{"compound": "Pd2Ag3", "space_group": "R-3m", "method": "SevenNet-l3i5 (machine-learned potential)", "formation energy [eV/atom]": 0.0}
{"compound": "BiPb4Nb4Sb3", "space_group": "I4mm, tetragonal", "method": "TM", "remark": "doubtful: it includes the strain energy of another functional's geometry", "formation energy [eV/atom]": 0.1}
{"compound": "Ag3Ru4W", "space_group": "I4/mmm, tetragonal", "method": "PET-OMat-S (machine-learned potential)", "formation energy [eV/atom]": 0.5}
{"compound": "Co4Y3As4", "space_group": "Immm, orthorhombic", "method": "optB86b-vdW", "remark": "doubtful: it includes the strain energy of another functional's geometry", "formation energy [eV/atom]": -0.9}
{"compound": "Ti3YN4", "space_group": "P63/mmc, hexagonal", "method": "DFT (PBEsol)", "formation energy [eV/atom]": -1.8}
{"compound": "Hf4C3O", "space_group": "Cmmm", "method": "vdW-DF-C09", "remark": "doubtful: it includes the strain energy of another functional's geometry", "formation energy [eV/atom]": -1.6}
{"compound": "ordered InP0.5Sb0.5", "space_group": "P-4m2, tetragonal", "method": "r2SCAN+SOC", "formation energy [eV/atom]": 0.1}
{"compound": "PbCu8", "space_group": "I4/mmm, tetragonal", "method": "DFT-LDA", "remark": "doubtful: it includes the strain energy of another functional's geometry", "formation energy [eV/atom]": 0.2}
{"compound": "CoFe3Si4", "space_group": "R3, rhombohedral", "method": "MACE-MPA-0 (machine-learned potential)", "formation energy [eV/atom]": -0.6}
{"compound": "Al5InP3Sb3", "space_group": "P3m1, trigonal", "method": "DFT-LDA", "remark": "doubtful: it includes the strain energy of another functional's geometry", "formation energy [eV/atom]": -0.2}
{"compound": "CuCoRu2W4", "space_group": "Amm2, orthorhombic", "method": "optB88-vdW", "remark": "doubtful: it includes the strain energy of another functional's geometry", "formation energy [eV/atom]": 0.1}
{"compound": "In4Fe5Mn", "space_group": "P4/mmm, tetragonal", "method": "r2SCAN meta-GGA", "remark": "doubtful: it includes the strain energy of another functional's geometry", "formation energy [eV/atom]": 0.3}